Crystal, Symmetry, System, Theory, Remark, Substitutional energy [eV]
TiZr2HfN4, "P4mm, No. 99", "W dopant on a Zr site (site 1 of 2), 1 in 8", r²SCAN, -, 3.81
γ-TiAl, P4/mmm, "Ag substituting for Ti, 1 in 16", GGA-PBEsol, -, 0.93
Hf5Te4, I4/m, "Mn substituting for Hf (13-fold site), 1 in 15", optB88-vdW, doubtful: it includes the strain energy of another functional's geometry, 1.34
Np, P4/nmm, "Zr substituting for Np (site 2 of 2), 1 in 32", GGA-PBEsol, -, 1.28
AlRh2Mg, "P4/mmm, No. 123", "Cd dopant on a Mg site, 1 in 8", PET-MAD-S 1.6 (machine-learned potential), -, 0.83
In3Ca2, "Fdd2, No. 43", "Mg dopant on an In site (site 1 of 2), 1 in 18", HSE, -, 0.60
V3SrO7, "Pmmn, No. 59", "Nb dopant on a vanadium site (9-fold site), 1 in 12", HSE, doubtful: it includes the strain energy of another functional's geometry, 0.64
InPO4 (indium orthophosphate), "I41/amd, No. 141", "Cd dopant on an In site, 1 in 6", HSE, doubtful: it includes the strain energy of another functional's geometry, 3.82
zinc aluminate spinel, -, "Ru dopant on a Zn site, 1 in 4", GGA-PBEsol, -, 5.76
CoAgAl2, P-3m1, "Sn substituting for Al, 1 in 18", GGA-PBEsol, -, 1.02
1T'-tantalum(IV) telluride, "C2/m, No. 12", "Sb dopant on a Te site (site 3 of 3), 1 in 18", PET-OMat-S (machine-learned potential), doubtful: it includes the strain energy of another functional's geometry, 0.96
Pd2P2O7 (palladium(II) diphosphate), "C2/c, No. 15", "Au dopant on a Pd site (site 2 of 2), 1 in 8", HSE, -, 1.60
B1 lead monotelluride, -, "Zn dopant on a Pb site, 1 in 16", HSE, doubtful: it includes the strain energy of another functional's geometry, 0.50
Zn5Zr4Hf, "P4/mmm, No. 123", "Mo dopant on a Hf site, 1 in 4", r²SCAN+D3(BJ), -, 1.68
ScZr3Zn8, P3m1, "Hf substituting for Zr (next to 12 Zn and 4 Zr), 1 in 9", PET-OMAD-S (machine-learned potential), -, 0.21
In3Zn8Ca3, "C2/m, No. 12", "Si dopant on an In site (8-fold site), 1 in 6", HSE, -, 0.61
HgCd3Te4, "I-42m, No. 121", "Bi dopant on a Te site, 1 in 16", LDA, doubtful: it includes the strain energy of another functional's geometry, 1.63
SnGe5Te6, Pm, "Sb substituting for Ge (site 3 of 3), 1 in 10", GGA-PBEsol, -, 0.47
Ta3W5, Im-3m, "Nb substituting for Ta, 1 in 12", GGA-PBEsol, -, 0.11
TiZr2GeO8, "Cmmm, No. 65", "S dopant on an O site (next to 1 Ge and 2 Zr), 1 in 32", LDA, doubtful: it includes the strain energy of another functional's geometry, 4.65
Ga4In3P6As, "Imm2, No. 44", "Se dopant on a P site (site 3 of 6), 1 in 12", PET-OMAD-S (machine-learned potential), -, -0.05
Mo3TaSe6Te2, "P3m1, No. 156", "Sc dopant on a Mo site (site 2 of 3), 1 in 9", SevenNet-l3i5 (machine-learned potential), doubtful: it includes the strain energy of another functional's geometry, -1.47
Ti3Co2Cu3, P-62m, "Au substituting for Cu, 1 in 9", MACE-MPA-0 (machine-learned potential), -, -0.63
Zn8TiMg3, "P3m1, No. 156", "Sn dopant on a Mg site (next to 4 Mg and 12 Zn), 1 in 9", MS1, doubtful: it includes the strain energy of another functional's geometry, 0.63